Calculated properties

| Formula | Symmetry | System | Method | Remark | Result |
|---|---|---|---|---|---|
| GaAl₄P₃As₂ | Cm | (010) face, 3.9 Å thin film | HSE06 | - | theoretical electronic band gap 2.85 eV |
| MoZr₂Ge₂ | P4/mbm | - | PBEsol+DMFT | - | largest local d moment surviving at long times in the paramagnet 0.082 μB; largest unscreened (instantaneous) d-shell local moment 1.745 μB; m*/m_band 1.067 |
| Cu7Al | R-3m | (11-20) surface, 3.9 Å film | HSE06 | doubtful: it includes the strain energy of another functional's geometry | surface energy γ 1.42 J/m2 |
| CdSbO₃ | R3 | - | r²SCAN | - | me* 1.05 m_e |
| NbTa₂ | I4/mmm | (100) face, 8.2 Å thin film | MACE-MPA-0 (machine-learned potential) | - | surface energy γ 2.43 J/m2 |
| CuPt₂ | Pnma | (001) face, 12.2 Å thin film | r²SCAN | - | work function φ 5.04 eV |
| KRb₃S₂ | P4̄m2 | P_S defect, 1 out of 8 | r²SCAN | - | theoretical maximum gap around the Fermi energy 0.806 eV; theoretical gap between the highest occupied and lowest unoccupied levels 0.739 eV |
| tiemannite (mercury selenide) | - | Zn_Hg defect, 1 out of 16 | PET-OMAD-S (machine-learned potential) | - | substitution energy -0.86 eV |